| Crystal | Case | Functional | Remark | Rate prefactor (300 °C) [s⁻¹] |
|---|---|---|---|---|
| inward diffusion of F at the Si/Ti-terminated C54-TiSi2(131) surface | axes a < b < c, 1.4 F atoms/nm², from its most stable site on the surface to that up to 2.15 Å deep | rev-vdW-DF2 | not checked against measurements; the saddle leads to a state with a displaced host atom | 1.7e+12 |